Simulation summary

Y4NiIr2 (space group R-3m) by r2SCAN → DOS at E_F with SOC 0.51 per eV per atom, binding energy per atom relative to free atoms (SOC included) 5.51 eV/atom